Relaxed structures from a DFT study of interstitial V at the perfect screw dislocation in Si (Fd-3m)

They can include metastable forms and reference structures, such as a clean host or a free molecule. Learned potentials proposed many of the starting structures, and made any amorphous part.

The defect in the dipole's cell (Si576V, net moment 5 μB), relaxed in r2SCAN:
577
Lattice="20.3435 -18.8596 1.9249 19.8426 18.8596 -1.9245 0 0 15.3992" pbc="T T T"
Si 28.89 9.819 -0.949
Si 13.284 8.966 -0.701
Si 26.655 9.079 -0.728
Si 13.279 6.61 -0.632
Si 15.505 9.768 -0.56
Si 24.412 13.009 -0.573
Si 17.765 5.873 -0.463
Si 24.438 5.928 -0.526
Si 19.974 9.038 -0.494
Si 22.196 9.844 -0.534
Si 15.504 12.126 -0.533
Si 22.189 12.203 -0.484
Si 19.983 6.681 -0.449
Si 17.722 12.932 -0.45
Si 17.794 3.519 -0.32
Si 17.702 15.287 -0.319
Si 19.912 16.103 -0.293
Si 13.572 -0.452 0.05
Si 15.737 0.364 -0.028
Si 39.059 0.386 0.004
Si 19.846 18.455 -0.047
Si 5.593 0.44 0.081
Si 28.769 0.547 0.31
Si 24.643 -3.508 0.394
Si 13.505 -2.811 0.361
Si 5.484 2.785 0.358
Si 34.525 3.474 0.395
Si 26.864 -2.701 0.536
Si 32.307 2.654 0.525
Si 11.319 -3.7 0.646
Si 7.716 3.507 0.607
Si 11.307 -6.019 0.722
Si 7.709 5.881 0.702
Si 29.146 -6.679 0.835
Si 30.013 6.678 0.86
Si 30.021 9.035 0.93
Si 9.055 -6.683 1.048
Si 9.925 6.648 1.048
Si 9.925 9.011 0.967
Si 31.37 -5.931 1.174
Si 27.762 6.007 1.177
Si 12.163 9.748 1.187
Si 25.545 9.853 1.244
Si 31.37 -3.569 1.261
Si 12.204 2.678 1.349
Si 27.752 3.687 1.251
Si 14.409 5.845 1.342
Si 25.544 12.217 1.304
Si 6.762 -2.664 1.38
Si 16.633 6.641 1.436
Si 23.324 6.708 1.41
Si 16.628 8.996 1.382
Si 23.318 9.065 1.376
Si 18.847 9.804 1.43
Si 14.385 12.898 1.382
Si 4.544 -3.487 1.501
Si 33.591 -2.811 1.518
Si 25.568 2.794 1.535
Si 14.425 3.487 1.491
Si 21.105 5.903 1.484
Si 18.838 12.16 1.471
Si 21.056 12.967 1.464
Si 10.285 -0.548 1.604
Si 18.918 2.734 1.64
Si 21.129 3.547 1.62
Si 21.028 15.321 1.604
Si 33.512 -0.465 1.815
Si 23.337 -0.382 1.923
Si 2.193 0.415 1.907
Si 12.405 0.354 1.883
Si 18.99 0.385 1.91
Si 25.501 0.435 1.853
Si 35.722 0.357 1.912
Si 16.783 -0.431 1.957
Si 6.672 -0.339 2.029
Si 19.156 -16.122 2.181
Si 21.367 -15.307 2.202
Si 21.279 -3.541 2.209
Si 16.833 -2.784 2.187
Si 21.346 -12.952 2.333
Si 19.089 -6.701 2.339
Si 21.307 -5.895 2.348
Si 14.62 -3.588 2.292
Si 23.49 -2.725 2.254
Si 35.659 2.702 2.267
Si 4.358 3.573 2.285
Si 16.882 -12.219 2.376
Si 23.565 -12.15 2.408
Si 16.875 -9.861 2.426
Si 23.564 -9.792 2.439
Si 19.097 -9.057 2.382
Si 14.632 -5.943 2.422
Si 14.658 -13.023 2.47
Si 25.789 -6.632 2.51
Si 10.154 -2.772 2.513
Si 12.413 -9.087 2.628
Si 25.784 -8.987 2.575
Si 12.417 -6.739 2.634
Si 28.038 -3.502 2.573
Si 31.157 3.483 2.569
Si 28.026 -5.869 2.696
Si 8.811 2.867 2.655
Si 31.154 5.848 2.705
Si 28.792 0.569 2.799
Si 8.708 0.561 2.932
Si 28.893 9.832 2.908
Si 7.934 -5.865 3.039
Si 11.058 5.847 3.042
Si 32.514 -6.765 3.1
Si 28.91 2.871 3.09
Si 26.662 9.076 3.148
Si 7.946 -3.496 3.156
Si 30.256 -2.797 3.181
Si 11.06 3.481 3.182
Si 13.284 6.63 3.229
Si 26.662 6.719 3.162
Si 13.279 8.991 3.163
Si 24.441 5.931 3.333
Si 15.508 9.768 3.292
Si 22.192 9.837 3.314
Si 15.504 12.121 3.318
Si 24.408 13 3.267
Si 34.72 -3.609 3.43
Si 17.758 5.867 3.386
Si 19.977 6.676 3.398
Si 19.971 9.032 3.354
Si 22.187 12.195 3.363
Si 17.718 12.936 3.404
Si 36.927 -2.79 3.547
Si 3.394 -2.719 3.483
Si 15.565 2.698 3.474
Si 17.782 3.511 3.526
Si 24.46 3.576 3.461
Si 17.695 15.293 3.537
Si 22.249 2.766 3.566
Si 19.905 16.106 3.563
Si 26.772 -0.337 3.726
Si 3.236 -0.379 3.823
Si 36.88 -0.437 3.789
Si 15.606 0.356 3.831
Si 22.3 0.417 3.84
Si 32.514 0.351 3.843
Si 39.083 0.382 3.839
Si 19.827 18.455 3.836
Si 13.381 -0.459 3.932
Si 20.108 -0.403 3.863
Si 5.402 0.436 3.901
Si 30.398 -0.575 4.034
Si 22.491 -16.095 4.102
Si 18.031 -15.345 4.141
Si 17.954 -3.569 4.127
Si 20.166 -2.755 4.105
Si 24.64 -3.488 4.239
Si 13.491 -2.803 4.21
Si 5.47 2.794 4.211
Si 18.007 -12.988 4.279
Si 24.685 -12.933 4.335
Si 20.227 -12.18 4.268
Si 20.221 -9.823 4.309
Si 22.443 -9.018 4.35
Si 15.756 -6.726 4.334
Si 22.439 -6.659 4.298
Si 17.974 -5.924 4.258
Si 34.521 3.485 4.254
Si 13.54 -12.24 4.441
Si 15.758 -9.083 4.367
Si 24.662 -5.851 4.392
Si 26.86 -2.666 4.353
Si 32.304 2.673 4.399
Si 26.908 -12.152 4.505
Si 13.539 -9.887 4.505
Si 26.909 -9.798 4.516
Si 11.258 -3.524 4.46
Si 7.655 3.684 4.494
Si 11.266 -5.899 4.558
Si 7.668 6.003 4.568
Si 29.145 -6.69 4.686
Si 30.022 6.652 4.698
Si 29.139 -9.048 4.761
Si 9.928 9.023 4.818
Si 30.021 9.016 4.771
Si 9.05 -6.665 4.907
Si 9.921 6.665 4.893
Si 31.398 -6.031 5.003
Si 27.805 5.89 5.039
Si 31.41 -3.713 5.064
Si 27.817 3.517 5.131
Si 12.157 9.775 5.062
Si 25.531 9.873 5.092
Si 6.772 -2.695 5.2
Si 12.214 2.648 5.227
Si 14.41 5.83 5.193
Si 16.628 8.995 5.234
Si 23.313 9.066 5.226
Si 25.531 12.226 5.156
Si 14.387 12.889 5.238
Si 4.55 -3.503 5.339
Si 14.434 3.468 5.346
Si 21.098 5.906 5.333
Si 16.633 6.637 5.288
Si 23.316 6.709 5.26
Si 18.85 9.802 5.279
Si 18.844 12.16 5.318
Si 21.064 12.97 5.312
Si 33.6 -2.846 5.358
Si 25.588 2.786 5.388
Si 21.039 15.327 5.449
Si 8.688 0.532 5.453
Si 18.91 2.735 5.485
Si 21.121 3.551 5.465
Si 33.664 -0.496 5.675
Si 6.569 -0.372 5.734
Si 18.971 0.384 5.733
Si 25.708 0.444 5.682
Si 16.781 -0.435 5.759
Si 23.478 -0.371 5.77
Si 2.191 0.413 5.81
Si 35.819 0.354 5.768
Si 12.301 0.323 5.878
Si 19.162 -16.127 6.028
Si 21.374 -15.315 6.05
Si 16.826 -2.785 6.027
Si 14.616 -3.594 6.136
Si 21.294 -3.53 6.063
Si 23.511 -2.715 6.113
Si 35.667 2.695 6.113
Si 4.355 3.573 6.141
Si 21.352 -12.959 6.182
Si 16.882 -12.213 6.229
Si 19.1 -9.051 6.234
Si 19.095 -6.694 6.192
Si 21.315 -5.886 6.2
Si 14.661 -13.016 6.329
Si 23.571 -12.155 6.258
Si 16.878 -9.855 6.278
Si 23.565 -9.799 6.288
Si 14.632 -5.948 6.262
Si 12.408 -9.087 6.448
Si 25.793 -9.015 6.419
Si 12.408 -6.73 6.434
Si 25.788 -6.652 6.354
Si 28.009 -3.498 6.392
Si 8.821 2.754 6.361
Si 31.14 3.481 6.443
Si 28.012 -5.866 6.537
Si 10.164 -2.882 6.506
Si 30.35 -0.562 6.535
Si 31.14 5.853 6.567
Si 28.891 9.816 6.749
Si 10.266 -0.576 6.782
Si 7.917 -5.86 6.897
Si 30.256 -2.866 6.893
Si 11.041 5.845 6.884
Si 32.5 -6.729 6.993
Si 7.916 -3.496 7.035
Si 11.029 3.477 7.004
Si 26.654 6.725 6.965
Si 13.283 8.966 7.005
Si 26.657 9.074 6.971
Si 28.938 2.759 7.067
Si 13.279 6.61 7.071
Si 15.505 9.766 7.144
Si 24.412 13.009 7.127
Si 17.765 5.874 7.239
Si 24.44 5.926 7.173
Si 19.975 9.038 7.207
Si 22.196 9.844 7.166
Si 15.506 12.123 7.173
Si 22.19 12.202 7.216
Si 34.719 -3.625 7.278
Si 3.414 -2.72 7.325
Si 15.582 2.704 7.333
Si 24.455 3.57 7.304
Si 19.983 6.681 7.251
Si 17.723 12.929 7.252
Si 36.918 -2.791 7.408
Si 22.242 2.765 7.405
Si 17.793 3.52 7.38
Si 17.702 15.284 7.382
Si 19.912 16.103 7.407
Si 32.383 0.343 7.506
Si 22.293 0.413 7.64
Si 13.57 -0.453 7.749
Si 3.369 -0.377 7.681
Si 20.086 -0.404 7.687
Si 26.711 -0.365 7.73
Si 36.854 -0.441 7.685
Si 15.736 0.363 7.672
Si 39.048 0.382 7.714
Si 19.845 18.455 7.656
Si 5.594 0.441 7.782
Si 20.157 -2.754 7.95
Si 28.848 0.535 7.932
Si 22.485 -16.092 7.964
Si 18.034 -15.343 7.988
Si 17.945 -3.564 7.973
Si 18.01 -12.988 8.127
Si 20.229 -12.181 8.114
Si 22.44 -6.663 8.148
Si 17.967 -5.921 8.106
Si 24.651 -3.503 8.093
Si 13.504 -2.811 8.06
Si 5.484 2.786 8.058
Si 34.515 3.474 8.095
Si 24.688 -12.93 8.195
Si 20.223 -9.825 8.157
Si 15.752 -9.081 8.217
Si 22.444 -9.02 8.197
Si 15.747 -6.724 8.185
Si 24.663 -5.862 8.239
Si 26.874 -2.695 8.232
Si 32.298 2.643 8.239
Si 13.526 -12.226 8.293
Si 11.319 -3.701 8.345
Si 7.717 3.509 8.307
Si 26.904 -12.129 8.403
Si 13.525 -9.863 8.352
Si 26.908 -9.778 8.394
Si 11.307 -6.02 8.42
Si 7.71 5.884 8.401
Si 29.142 -6.667 8.532
Si 29.144 -9.033 8.612
Si 30.015 6.673 8.554
Si 30.021 9.031 8.626
Si 9.055 -6.685 8.746
Si 9.925 6.653 8.746
Si 9.925 9.018 8.665
Si 31.354 -5.89 8.866
Si 27.759 3.673 8.941
Si 27.766 5.997 8.874
Si 12.159 9.768 8.882
Si 25.546 9.851 8.942
Si 31.347 -3.499 8.953
Si 12.204 2.677 9.049
Si 14.41 5.843 9.042
Si 25.545 12.215 9.002
Si 6.763 -2.663 9.079
Si 16.633 6.642 9.138
Si 23.325 6.707 9.108
Si 16.628 8.998 9.086
Si 23.319 9.064 9.075
Si 18.848 9.804 9.13
Si 14.38 12.907 9.084
Si 4.544 -3.487 9.2
Si 33.6 -2.836 9.198
Si 25.572 2.791 9.235
Si 14.426 3.485 9.191
Si 21.106 5.902 9.183
Si 18.84 12.159 9.172
Si 21.057 12.967 9.164
Si 10.285 -0.549 9.303
Si 18.918 2.734 9.338
Si 21.129 3.546 9.317
Si 21.029 15.321 9.303
V 30.834 -0.456 9.463
Si 33.477 -0.504 9.499
Si 23.349 -0.383 9.619
Si 2.192 0.416 9.607
Si 12.405 0.354 9.583
Si 18.99 0.384 9.605
Si 25.518 0.432 9.554
Si 35.679 0.374 9.614
Si 16.783 -0.432 9.655
Si 6.675 -0.339 9.728
Si 19.151 -16.125 9.884
Si 21.363 -15.308 9.903
Si 21.282 -3.541 9.907
Si 16.833 -2.785 9.886
Si 21.345 -12.952 10.033
Si 19.089 -6.701 10.038
Si 21.308 -5.895 10.047
Si 14.62 -3.589 9.99
Si 23.494 -2.726 9.954
Si 35.64 2.717 9.975
Si 4.359 3.575 9.984
Si 16.878 -12.221 10.076
Si 23.564 -12.149 10.107
Si 16.874 -9.862 10.125
Si 23.565 -9.79 10.139
Si 19.096 -9.058 10.081
Si 14.632 -5.943 10.121
Si 14.654 -13.022 10.171
Si 25.791 -6.626 10.211
Si 10.154 -2.772 10.213
Si 12.413 -9.089 10.325
Si 25.786 -8.982 10.275
Si 12.417 -6.741 10.332
Si 28.04 -3.488 10.27
Si 31.148 3.49 10.275
Si 28.028 -5.859 10.398
Si 8.812 2.868 10.354
Si 31.147 5.855 10.408
Si 8.71 0.562 10.631
Si 28.893 9.83 10.605
Si 7.935 -5.866 10.738
Si 28.77 0.567 10.676
Si 11.059 5.849 10.74
Si 32.504 -6.737 10.792
Si 28.9 2.877 10.799
Si 26.663 9.073 10.846
Si 7.946 -3.497 10.855
Si 30.225 -2.7 10.901
Si 11.061 3.483 10.881
Si 13.283 6.635 10.925
Si 26.662 6.715 10.858
Si 13.277 8.997 10.855
Si 24.44 5.931 11.031
Si 15.505 9.777 10.993
Si 22.193 9.837 11.014
Si 15.498 12.134 11.021
Si 24.409 12.999 10.966
Si 34.716 -3.598 11.134
Si 17.759 5.866 11.085
Si 19.978 6.675 11.097
Si 19.972 9.031 11.054
Si 22.188 12.195 11.062
Si 17.717 12.939 11.102
Si 36.924 -2.787 11.244
Si 3.395 -2.719 11.182
Si 15.565 2.697 11.173
Si 17.782 3.51 11.225
Si 24.458 3.576 11.157
Si 17.694 15.296 11.234
Si 22.248 2.766 11.263
Si 19.905 16.107 11.261
Si 3.24 -0.378 11.52
Si 26.74 -0.362 11.454
Si 36.86 -0.433 11.482
Si 15.607 0.355 11.529
Si 22.296 0.415 11.53
Si 39.071 0.384 11.532
Si 19.827 18.457 11.526
Si 13.381 -0.459 11.631
Si 20.105 -0.404 11.557
Si 5.405 0.436 11.599
Si 32.434 0.4 11.562
Si 22.492 -16.094 11.801
Si 18.023 -15.347 11.842
Si 17.953 -3.57 11.825
Si 20.165 -2.756 11.803
Si 24.635 -3.495 11.942
Si 13.491 -2.803 11.909
Si 5.471 2.795 11.909
Si 18.002 -12.99 11.979
Si 24.687 -12.931 12.034
Si 20.224 -12.182 11.968
Si 20.219 -9.825 12.008
Si 22.441 -9.021 12.049
Si 15.755 -6.726 12.033
Si 22.436 -6.662 11.998
Si 17.974 -5.924 11.957
Si 30.31 -0.511 12.045
Si 34.508 3.498 11.963
Si 13.535 -12.238 12.142
Si 15.756 -9.083 12.066
Si 24.658 -5.856 12.093
Si 26.857 -2.686 12.065
Si 32.281 2.71 12.122
Si 26.91 -12.149 12.204
Si 13.537 -9.886 12.205
Si 26.912 -9.793 12.216
Si 11.259 -3.525 12.159
Si 7.657 3.685 12.193
Si 11.266 -5.9 12.257
Si 7.669 6.004 12.267
Si 29.148 -6.681 12.385
Si 30.016 6.659 12.4
Si 29.141 -9.04 12.46
Si 9.93 9.026 12.515
Si 30.018 9.02 12.472
Si 9.05 -6.666 12.605
Si 9.922 6.667 12.591
Si 31.395 -5.994 12.696
Si 27.799 5.896 12.743
Si 31.412 -3.664 12.759
Si 27.802 3.524 12.84
Si 12.159 9.78 12.753
Si 25.532 9.872 12.79
Si 6.772 -2.696 12.9
Si 12.214 2.648 12.926
Si 14.409 5.831 12.889
Si 16.628 8.996 12.932
Si 23.314 9.066 12.925
Si 25.531 12.226 12.855
Si 14.381 12.916 12.939
Si 4.551 -3.503 13.038
Si 14.434 3.469 13.044
Si 21.098 5.905 13.032
Si 16.633 6.637 12.987
Si 23.316 6.709 12.959
Si 18.85 9.804 12.977
Si 18.843 12.162 13.016
Si 21.063 12.971 13.011
Si 33.6 -2.803 13.058
Si 25.576 2.785 13.087
Si 21.039 15.327 13.148
Si 8.69 0.532 13.152
Si 18.91 2.734 13.184
Si 21.12 3.55 13.164
Si 6.57 -0.372 13.432
Si 33.637 -0.445 13.368
Si 18.972 0.383 13.43
Si 25.668 0.441 13.384
Si 16.781 -0.435 13.457
Si 23.45 -0.375 13.469
Si 2.192 0.414 13.503
Si 35.809 0.365 13.461
Si 12.302 0.323 13.577
Si 19.16 -16.126 13.727
Si 21.373 -15.316 13.748
Si 16.826 -2.785 13.726
Si 14.616 -3.594 13.835
Si 21.289 -3.532 13.762
Si 23.504 -2.719 13.813
Si 35.67 2.705 13.81
Si 4.356 3.572 13.84
Si 21.351 -12.96 13.881
Si 16.881 -12.21 13.929
Si 19.099 -9.051 13.934
Si 19.093 -6.695 13.892
Si 21.312 -5.888 13.9
Si 14.658 -13.007 14.031
Si 23.571 -12.157 13.957
Si 16.877 -9.853 13.978
Si 23.565 -9.8 13.988
Si 14.632 -5.948 13.962
Si 12.406 -9.087 14.149
Si 25.792 -9.019 14.119
Si 12.408 -6.73 14.134
Si 25.786 -6.657 14.056
Si 28.01 -3.51 14.106
Si 8.821 2.754 14.06
Si 28.012 -5.875 14.243
Si 10.164 -2.882 14.206
Si 31.117 3.498 14.157
Si 31.132 5.864 14.27
Si 10.267 -0.576 14.481
Si 30.392 -0.602 14.502
Si 7.918 -5.861 14.597
Si 30.262 -2.913 14.636
Si 11.042 5.845 14.582
Si 32.502 -6.724 14.68
Si 7.916 -3.496 14.734
Si 11.029 3.477 14.703
Si 26.65 6.732 14.667
Si 28.911 2.761 14.778
Si 34.711 -3.588 14.986
Si 3.414 -2.72 15.024
Si 15.582 2.705 15.032
Si 24.45 3.573 15.005
Si 36.921 -2.784 15.105
Si 22.238 2.766 15.106
Si 32.426 0.329 15.293
Si 22.282 0.413 15.343
Si 3.367 -0.377 15.378
Si 20.078 -0.404 15.389
Si 26.661 -0.377 15.416
Si 36.87 -0.434 15.371
Si 20.155 -2.755 15.65
Si 22.486 -16.093 15.661
Si 18.038 -15.339 15.686
Si 17.943 -3.565 15.673
Si 18.012 -12.985 15.825
Si 20.23 -12.18 15.813
Si 22.437 -6.665 15.847
Si 17.966 -5.921 15.806
Si 24.688 -12.932 15.894
Si 20.222 -9.825 15.856
Si 15.752 -9.08 15.918
Si 22.443 -9.021 15.897
Si 15.746 -6.724 15.885
Si 24.659 -5.866 15.939
Si 13.523 -12.225 15.996
Si 26.903 -12.132 16.103
Si 13.523 -9.861 16.054
Si 26.907 -9.782 16.094
Si 29.144 -9.041 16.313
